Computed values

With DFT (PBEsol), we obtain for the band of the scissor of SH2 bonded to Zn (3 modes per cell) at the reacting site after the step S-H* + MoO2Cl2 → S-MoO2Cl* + HCl on zincblende ZnS(110) surface with one H₂S adsorbed per surface Zn atom and 1/3 of the molecules dissociated to SH + H (A_cell = 1.2 nm²) (remark: the product may have lower forms) an intensity-weighted mean harmonic frequency of 1100 1/cm.